DFT results

DFT-LDA predicts that In₂Ga₂AsSb₃(112̄0) surface in P3m1, No. 156 (t_film = 6.6 Å) (remark: doubtful: it includes the strain energy of another functional's geometry) has a surface energy of 0.48 J/m2.
DFT (PBEsol) predicts that the neutral Mn self-interstitial (Mnᵢ) in ZnMn₃O₇ in R3̄, No. 148 (supercell size: 44 atoms) (remark: not the ground state) has a net spin moment of the cell of 39 μB and a largest spin moment on one atom of 3.970 μB.
DFT (PBEsol) gives Sb2Se3 in P21/m (remark: doubtful: the gap is so narrow that the bands may be crossed or inverted) a computed smallest direct gap of 0.067 eV. Experiment gives Sb2Se3 (phase not stated) a smallest direct gap of 1.17 eV (polycrystal, stoichiometric).
DFT (PBEsol) predicts that TiTaCu(100) surface in P4/nmm, No. 129 (t_film = 4.8 Å) has a work function of 3.72 eV.
DFT (r2SCAN) predicts that a Sc-on-Hf substitution (Sc_Hf) in HfZrCr₄ in F4̄3m, No. 216 (1 out of 4) has a substitution energy of 0.74 eV.
DFT (PBEsol) predicts that Nb₃N₂(101̄1) surface in R3̄c, No. 167 (t_film = 4.3 Å) has a surface energy of 2.61 J/m2.
DFT (r2SCAN) predicts that WCr₂(101̄0) surface in P6₃/mmc, No. 194 (t_film = 4.1 Å) has a surface energy of 3.59 J/m2.
DFT-LDA gives a sheet of Bi2Sb2S3Te3 in P2/m (3 layers) a computed smallest direct gap of 0.242 eV.
r²SCAN+SOC predicts that a Bi-on-Nb substitution (Bi_Nb) (7-fold site) in Nb₅Se₄ in I4/m, No. 87 (1 out of 15) has a density of states within about 0.4 eV of the Fermi level of 0.519 states/eV per atom.
rVV10 predicts that TaSnSe₄ in C2/m, No. 12 has a lowest optical phonon at the zone centre (negative if imaginary) of -89.19 cm⁻¹.
HSE06+BSE gives a sheet of GeI2 in P-3m1 (1 layer) a binding energy of the lowest direct exciton of 0.719 eV and an energy of the lowest bright exciton of 2.563 eV.
HISS+SOC gives a Br-on-Se substitution (Br_Se) (site 1 of 3) in Nb₂W₂S₅Se₃ in P1, No. 1 (1 out of 6) a density of states within about 0.4 eV of the Fermi level of 0.251 states/eV per atom.